{"formula": "Cu4 Dy1 In1", "sg": "F-43m, no. 216", "xc": "PBEsol", "density [g/cm³]": 9.747, "mean distance to the nearest neighbour [Å]": 2.658, "lattice constant a [Å]": 7.128, "mean distance from the Dy site to its 16 nearest neighbours [Å]": 2.989}
{"formula": "NaAuZn2Sn", "sg": "I4mm", "xc": "PBEsol", "formation energy [eV per atom]": -0.14}
{"formula": "Cd1 Nb2 O6", "sg": "C2/m, no. 12", "xc": "MVS", "hole mass (harmonic mean over directions) [m_e]": 1.249}
{"formula": "TaNb5N6", "sg": "R32", "xc": "PBEsol", "volume [Å³ per atom]": 10.7}
{"formula": "Hg2 Pb1 Te4 Zn1", "sg": "Pmm2, no. 25", "xc": "PBEsol", "remark": "doubtful: the gap is so narrow that the bands may be crossed or inverted", "theoretical band gap [eV]": 0.09}
{"formula": "MgZnY4O8", "sg": "F-43m", "xc": "r²SCAN+D3(BJ)", "static dielectric constant": 13.9}
{"formula": "Au2 Cu2 In2 Pd1 Pt1", "sg": "C222, no. 21", "xc": "HSE06", "formation energy [eV per atom]": -0.35}
{"formula": "NaAlHf2O6", "sg": "R3", "xc": "HISS+SOC", "elastic constant C44 [GPa]": 98.62, "highest zone-centre vibration of the computed cell [cm⁻¹]": 831.7, "Poisson's ratio (Hill average)": 0.262, "longitudinal speed of sound in a polycrystal [km/s]": 6.442, "transverse speed of sound in a polycrystal [km/s]": 3.659, "elastic Debye temperature [K]": 538.6}